With DFT (r2SCAN), we obtain for Rh (fcc) sigma-3 (112)[1-10] symmetric tilt grain boundary containing Pd (1 solute atom per 0.71 nm²) (remark: not checked against measurements) a free-surface segregation energy from a substitutional site in bulk Rh (negative if bound) (solute at its most stable site on either fracture surface) of -0.69 eV. Calculations on P at the coincidence interface of Rh(111) with two sheets of graphene (1 solute atom/0.81 nm², supercell matching 13:16 surface cells, rotation θ = 13.9°, ε(graphene) = -1.6%, -1.6%) with r2SCAN+rVV10 (remark: not checked against measurements; an idealized interface, with no sites tried inside the graphene; the host has moments that may be an artifact) yield a free-surface segregation energy from a substitutional site in bulk Rh (negative if bound) (solute on the graphene fracture surface) of 3.78 eV.